Calculated properties

We ran r²SCAN on an O atom (bonded to 4 In; 2.83 Å from the defect) at an O vacancy (charge 0; the missing O was bonded to 3 In and 1 Ga; nearest metals In at 1.8 Å, In at 2.0 Å, Ga at 2.1 Å, In at 2.7 Å and Ga at 3.7 Å) in amorphous In-Ga oxide (In:Ga = 3:1) (remark: such values missed their lab check; a learned potential made the glass; it may ionize in a larger cell) and found that its quadrupole coupling C_Q of ¹⁷O is 2.80 MHz and its field-gradient asymmetry η is 0.62.

When atomic Cl adsorbed on Ni-terminated δ-Ni2Si(100) (axes b < a < c) precovered with 22.9 Ni per nm² (1.05 nm² of surface per periodic cell) is calculated with RPBE//rev-vdW-DF2 (remark: the same calculation in rev-vdW-DF2 missed its lab check on clean surfaces), the adsorption energy (negative if bound) is -3.37 eV and the change in adsorption energy from the clean surface (positive if weaker) is -0.29 eV.

We ran r²SCAN on Ge-doped AlAs (F-43m, 3.4×10²⁰ cm⁻³, 1.56% of As sites substituted) (periodic charge-neutral doping, pristine r2SCAN lattice constants, SOC not included) (remark: not checked against measurements; its carriers are neither clearly free nor bound; the valence band edge is ill-defined) and found that its shift on doping of the lowest level into which the valence band edge splits is -0.181 eV, its spectral weight of the lowest level into which the valence band edge splits is 32 %, its shift on doping of the second-lowest level into which the valence band edge splits is 0.150 eV and its spectral weight of the second-lowest level into which the valence band edge splits is 68 %.

We ran DD-RSH-CAM on palladium substituting for germanium (Pd_{Ge}) in cristobalite-like GeSe₂ (I4̄2d, tetragonal) and found that its distance from the Pd atom to its nearest neighbour, Se (charge +3) is 2.40 Å, its displacement of the Pd atom from the lattice site (charge +3) is 1.75 Å, its distance from the Pd atom to its nearest neighbour, Se (charge +2) is 2.42 Å, its displacement of the Pd atom from the lattice site (charge +2) is 1.67 Å, its distance from the Pd atom to its nearest neighbour, Se (charge 0) is 2.38 Å and its displacement of the Pd atom from the lattice site (charge 0) is 0.55 Å.

We ran RPBE on r²SCAN geometries on Cl substituting for N at the cation-centred (111) coherent twin boundary in cubic ZrN (Fm3̄m, cubic) (remark: not checked against measurements; the reference site may not be converged) and found that its segregation energy (on the site nearest the fault plane, negative if bound) is -0.089 eV.

We ran r²SCAN+rVV10 with HSE06 band edges on iron substituting for aluminum (Fe_{Al}) in tetragonal ordered AlSb₀.₅As₀.₅ (P4̄m2, tetragonal) (ordered structure, atoms exchanged with the bulk elements) (remark: not checked against measurements) and found that its formation energy with Fermi level in mid gap is 1.85 eV and its most stable charge with Fermi level in mid gap is 0.00 e.

We ran r²SCAN on a Ga vacancy near the interface of Al2SiO5 on GaN(0001) (3.5 Å into the GaN from interface 1, the Ga face, (0001), of GaN against Al2SiO5, at a site bonded to 4 N) (remark: one site in one model; a metastable level in HSE06; the same calculation in HSE06 missed its lab check) and found that its transition level above valence band of GaN (0/-1) is 1.04 eV and its transition level above valence band of GaN (-1/-2) is 1.40 eV.

When nitrogen in an interstitial position (Nᵢ) in ordered Hf₀.₅Zr₀.₅O₂ (Pc, monoclinic) (μ_tot(q = 0) = 1 μB, μ_tot(q = -1) = 0 μB) is calculated with r²SCAN (remark: such energies were too low in their lab check), the vertical emission energy if radiative (electron capture at charge 0) is 1.01 eV and the vertical photoionization energy (electron release from charge -1) is 4.13 eV.

When CH₃C(CH₃)NC(CH₃)NCH(CH₂)CH₂(ads) → CH₃C(CH₂)NC(CH₃)NCH(CH₂)CH₂(ads) + H(ads) on Al-terminated NiAl(100) is calculated with RPBE//rev-vdW-DF2 (remark: not checked against measurements), the reaction energy (each species adsorbed separately) is -0.17 eV.

We ran rev-vdW-DF2 on a CH₃ adlayer on the Al/Cu-terminated (001) surface of η2-CuAl (axis setting b < c < a) (1.23 nm² of surface per periodic cell) (remark: the surface itself rearranges) and found that its work function (9.7 per nm²) is 4.67 eV and its mean Bader charge per adsorbate (9.7 per nm²) is -0.65 e.

We ran ωB97M-V/SMD//B3LYP-D4 on the aqueous cleavage of the Si-O bond of SiF3-OSi(OH)3 (a cluster model of SiO2) by HF (1 further explicit water, etchant at 1 mol/L, associative path) (remark: this method missed its lab check; the change with temperature is unreliable; rough, as its top isn't a saddle) and found that its Gibbs energy barrier at 80 °C (largest rise from the reactants or any minimum reached first) is 44.2 kJ/mol and its log10 of the Eyring rate per bond in s⁻¹ (80 °C, 1 mol/L of etchant) is 6.3.

We ran r²SCAN+rVV10 + transition-state theory with a kT/h prefactor on a regular Si-Si bond near the interface of Si4O5N2 on Si(001) (1.0 Å into the Si from interface 1, total charge 0, reaction: Si-Si + H2S → Si-SH + H-Si) (remark: one path at one site in one model; not checked against measurements) and found that its log10 of the zero-point-corrected forward rate per second (at 125 °C) is -6.2, its log10 of the zero-point-corrected forward rate per second (at 400 °C) is 1.9, its log10 of the zero-point-corrected reverse rate per second (at 125 °C) is 1.6 and its log10 of the zero-point-corrected reverse rate per second (at 400 °C) is 6.5.